| Formula | Space group | Case | Functional | Result |
|---|---|---|---|---|
| monoclinic HZO (HfZrO4) | #7 | (010) slab, d_slab = 15.7 Å | GGA-PBE | ionization potential 7.3 eV |
| cubic V2MoRu | #225 | - | PET-OMat-S (machine-learned potential) | mean atomic volume 14 Å³/atom |